DFT results

Within DFT-r2SCAN, the CrIr2(001) surface (Cmcm) (4.2 Å thick film) is found to have a work function of 5.1 eV. Within DFT (LDA), the GeO4Si(001) surface (P-42_1m) (11.2 Å thick film) is found to have an ionization energy of 6.7 eV.